DFT results

one niobium atom on an unsupported 1H-MoTe2 monolayer with a pair of tellurium vacancies stacked directly above one another in the two faces / HSE06+rVV10 on r2SCAN+rVV10 geometries (remark: not checked against measurements; leaving the opening costs more) / trans-sheet penetration energy barrier measured from the as-landed position 0.94 eV
sinoite (Si2N2O), pair made of H in an interstitial position and a N-on-O antisite (H_i–N_O), most favourable atomic arrangement for each defect charge / HSE06 (remark: the pair may not be bound; not checked against measurements) / relaxation volume in charge state -2 with the Fermi level at the valence band maximum 10.5 Å³ / relaxation volume in charge state -2 with the Fermi level at the conduction band minimum -8.0 Å³ / dE_f/dε_∥ ((001) biaxial strain, tension positive, charge state -2, E_F = E_VBM) -220 meV/% / dE_f/dε (uniaxial stress ∥ [100], tensile ε > 0, q = -2, E_F = E_VBM) -177 meV/%
Si-O bond breaking by H2PO4⁻ (aqueous, SiO_xN_y cluster model Si(NH2)2(OH)-OSiH3), 3 added explicit waters, c(etchant) = 1 mol/L, along the associative path / r2SCAN-D4/SMD//B3LYP-D4 (remark: this method missed its lab check; probably overstates the barrier, as another protonated group would leave first) / Gibbs free energy barrier at 25 °C (largest rise from the reactants or any preceding minimum, including off-path minima) 60.9 kJ mol⁻¹ / common logarithm of the transition-state theory (TST) rate per bond per second in 1 molar etchant at 25 °C 2.1
Y2Si2O7 glass, one H2 molecule, at one cell's bottleneck, in a ring of 3 Y and 3 O atoms, centred 1.86 Å from the nearest atom of the undisturbed glass, closest contact H to O 1.86 Å, at the transition state / r2SCAN+rVV10 (remark: a learned potential made the glass; bonds of the glass change; a lower path may be missing) / q_Bader(molecule) -0.03 e / bond distance within the molecule 0.750 Å / maximum atomic displacement of the glass 1.02 Å / glass strain energy 0.53 eV
otherwise H-covered Ge(001)-2×1, reaction PH2* + H* → PH* + H2(g) (elimination from an adsorbed fragment; the group's H leaves with the other site's H) at neighbouring atoms of two dimers in one row (Ge-PH2 and Ge-H), 2.56 nm² cell / r2SCAN+rVV10 (remark: not checked against measurements; a spin crossing wasn't calculated; its electronic state is in doubt; the path's product lies well above the lowest) / activation energy of the reverse reaction starting from the adsorbed products 0.05 eV
α-cristobalite SiO2(101) terminated by 4.9 non-geminal single silanol groups per nm², reaction O-MoCl4* + H2S → O-MoCl3(SH)* + HCl (co-reactant's ligand exchange; following O-H* + MoCl5 → O-MoCl4* + HCl; the grafted Mo is bonded to one O of the surface), surface supercell of 1.63 nm² / HSE06-D3(BJ)//r2SCAN+rVV10 with a ωB97M-V cluster correction (remark: r2SCAN+rVV10 missed its lab check on barriers) / forward barrier, highest climb from a minimum to a saddle point 0.74 eV / transition-state energy relative to the separated reactants 0.08 eV / E_a,rev (largest minimum-to-saddle rise) 0.48 eV
Nb2N (P-31m), dissolved Cr, rich limits set by the pure elements or spontaneous vacancies, ignoring other compounds / r2SCAN (remark: not checked against measurements) / equilibrium interstitial diffusion activation energy Q in the Nb-rich limit, measured from its lowest-energy site 4.92 eV / equilibrium interstitial diffusion activation energy Q in the N-rich limit, measured from its lowest-energy site 6.50 eV
amorphous In-Ga-Zn-O (In:Ga:Zn = 3:2:1), Ga atom (neighbours O at 1.87, 1.90, 1.93, 1.97 and 1.98 Å; nearest metal In at 2.98 Å; 2.38 Å from the defect) at interstitial H (charge +1; as a hydroxyl; nearest metals Ga at 2.4 Å, In at 2.6 Å, Ga at 2.7 Å, Ga at 3.1 Å and Ga at 3.2 Å) / r2SCAN (remark: not checked against measurements; a learned potential made the glass; includes a lasting rearrangement of the glass; without the cell's charged background, about 0.2 eV higher per unit of positive charge; with the core hole its sign may differ) / Ga 1s binding energy shift without final-state effects, relative to the Ga average in the defect-free film -0.13 eV / change in the atom's initial-state Ga 1s binding energy on introducing the defect 0.35 eV
BHOC(CH3)(CHC(CH3)(O))* → BOC(CH3)(CHC(CH3)(O))* + H* on Ir(100) / rev-vdW-DF2 (remark: not checked against measurements) / ΔE_rxn (species adsorbed separately) -1.00 eV
alpha-Al2O3 (No. 167), pair made of a Cl substitutional on O and a Ca substitutional on Al (ClO–CaAl), charge 0, atom: Cl with 3 Al at 2.13 to 2.24 Å, 1 Ca at 2.49 Å and 5 O at 2.70 to 2.73 Å, part of the defect / r2SCAN / QTAIM atomic charge of Cl in the ground state -0.87 e
orthorhombic Hf0.5Zr0.5O2 between TiN(111) electrodes with 5.6 more O per nm², O atom (bonded to 2 Zr at 2.14 to 2.18 Å and 2 Hf at 2.18 to 2.19 Å; 2.8 Å from the defect's centre; 4.3 Å into the orthorhombic Hf0.5Zr0.5O2 from the electrode's outer plane that the polarization points towards) at an O vacancy (1.5 Å outside the electrode's outer plane that the polarization points towards) in a stack / r2SCAN ΔSCF (remark: atoms' shifts narrowly missed their lab check; one small model of the interface; the oxide has a head-to-head domain wall; includes a wider rearrangement of the stack; atoms move off their sites; the shift's zero is unsure by a few tenths of an eV) / O 1s core-level binding-energy shift relative to the mean line 3 to 5.5 Å from the metal in the defect-free orthorhombic Hf0.5Zr0.5O2 -0.08 eV
the aqueous cleavage of the Hf-O bond of Hf(OH)3-OZr(OH)3 (a cluster model of doped or mixed HfO2) by HF, 3 further explicit waters, etchant at 1 mol/L, a path on which the metal first binds the new group / ωB97M-V/C-PCM//B3LYP-D4 (remark: this method missed its lab check; the change with temperature is unreliable; the metal has fewer neighbors than in many solids, so may react far more easily than its film; the metal may hold too few waters; ωB97M-V's barriers on metals are below measured ones; forms with a further bridge, which can be much lower, were left out) / common logarithm of the transition-state theory (TST) rate per bond per second in 1 molar etchant at 80 °C 3.6
zinc-blende InP (F-43m), interstitial N, neutral, 1 unpaired electron / HSE06 (remark: from a small supercell, whose images affect the defect strongly; rough, as an atom is too loosely held to be harmonic) / N self-force constant along the softest principal axis 1.6 eV/Å² / intermediate principal value of the onsite force-constant tensor Φ_ii of the nitrogen atom 15.8 eV/Å² / maximum principal value of the onsite force-constant tensor Φ_ii of the nitrogen atom 35.4 eV/Å²
the reaction Mo(CO)6* → Mo(CO)5* + CO* on Mo/N-terminated β-Mo2N(001) / r2SCAN+rVV10//rev-vdW-DF2 (remark: the same calculation in rev-vdW-DF2 missed its lab check; only an estimate, as no saddle converged) / forward activation barrier from the adsorbed reactant 0.40 eV / E_a,app (from the gas-phase reactant) -3.70 eV
O vacancy with added H near the SiO2/Si(001) interface, a-SiO2 side of interface 1, d = 0.5 Å / HSE06 (remark: one site in one model; not checked against measurements) / ΔE_rxn for passivation (ref. molecular H2, E_F at Si midgap, neg. = exothermic) 0.74 eV
silicon (100) surface in the 2×1 reconstruction with one fluorine atom bonded to each dimer atom, C atom (bonded to 3 H and Al; one of 2 alike) of intact adsorbed AlMe2Cl, coverage 0.85 × 10¹⁴ cm⁻² / HSE06 ΔSCF on r2SCAN+rVV10 geometries (remark: not checked against measurements; at best metastable, as a reacted form is lower) / C 1s photoelectron binding-energy shift ΔE_b, taking C bonded to 3 H and Al in gaseous AlCl(CH3)2 as zero -0.83 eV
In2O3 in the amorphous phase, O atom (bonded to 3 In; 3.57 Å from the defect) at an O vacancy holding two H (charge 0; as two H on metals; the missing O was bonded to 4 In; nearest metals In at 2.1 Å, In at 2.2 Å, In at 2.4 Å, In at 2.9 Å and In at 3.9 Å) / r2SCAN (remark: not checked against measurements; a learned potential made the glass; with the core hole its sign may differ) / O 1s binding energy shift without final-state effects, relative to the O average in the defect-free film -0.05 eV / change in the atom's initial-state O 1s binding energy on introducing the defect -0.09 eV
the aqueous cleavage of the Ge-O bond of Ge(OH)-OGeOH (a cluster model of GeO) by F⁻, 3 further explicit waters, etchant at 1 mol/L, associative path / r2SCAN-D4/SMD//B3LYP-D4 (remark: this method missed its lab check; the change with temperature is unreliable; counts from a minimum that may not be reached) / common logarithm of the transition-state theory (TST) rate per bond per second in 1 molar etchant at 80 °C 3.1
NbN (No. 187), migration of the Cd interstitial / RPBE on r2SCAN geometries (remark: not checked against measurements; a lower, disordered structure isn't counted) / migration energy in the (001) plane 2.11 eV / 3D migration barrier 2.65 eV / solution energy at the highest saddle point, relative to bulk Cd 15.43 eV / ΔE (true interstitial − most stable form, on a host atom's site) 1.24 eV / migration barrier for purely interstitial diffusion, without occupying a host lattice site 1.41 eV
Hf0.5Zr0.5O2/SiO2 on Si(001), O atom (bonded to 2 Si at 1.63 to 1.65 Å with an angle of 166°; 4.7 Å from the defect's centre; 2.6 Å into the amorphous SiO2 from the Si/SiO2 interface at the channel's lower face) at an O vacancy (charge 0; 0.9 Å into the amorphous Hf0.5Zr0.5O2 from the SiO2/Hf0.5Zr0.5O2 interface nearest the channel's lower face) in a stack / HSE06 ΔSCF (remark: atoms' shifts narrowly missed their lab check; one small model of the interface) / defect-induced shift in the O 1s binding energy of the same atom -0.22 eV
the aqueous cleavage of the B-O bond of B(OH)F-OSi(OH)3 (a cluster model of borosilicate glass) by HF2⁻ with NH4⁺, 3 further explicit waters, etchant at 1 mol/L, its parts already together, associative path / ωB97M-V/C-PCM//B3LYP-D4 (remark: this method missed its lab check; no saddle was found, so a constrained structure stands in for it) / Gibbs free energy of TS3 (B-O bond cleavage) relative to the separated reactants at 25 °C 28.1 kJ mol⁻¹
hydroxylated monoclinic HfO2(001), with 7.6 bridging OH per nm², then modified (added HCl: 5.7 per nm²), recoil ejection of Cl from the surface, kick along the outward normal to the Cl atom, which has no covalent bonds to the surface and is outermost, 1.06 nm² cell at 0 K / PBEsol on r2SCAN geometries (remark: not checked against measurements; it's an ion on the surface but leaves neutral, so this includes moving an electron) / energy to remove a neutral Cl atom to infinity without relaxation 5.63 eV
pristine Ag(111), ordered monolayer of the thiol C11H24OS (R-SH → RS* + ½ H2, R = 11-hydroxyundecyl) / optB88-vdW on rev-vdW-DF2 geometries (remark: not checked against measurements; without the metal adatoms that real thiolates bind; a small difference, which magnifies errors) / incremental reaction energy per added molecule (3.97 → 4.63 nm⁻², negative if exothermic) -2.3 eV / incremental reaction energy per added molecule (4.63 → 5.56 nm⁻², negative if exothermic) -1.9 eV
gas-phase dissociative ionization e⁻ + La(NMe2)2(OH) → La(NMe2)2 + OH⁺ + 2 e⁻ / PBE0-D3(BJ)//ωB97X-D3(BJ) (remark: not checked against measurements) / thermodynamic threshold energy at 0 K 17.94 eV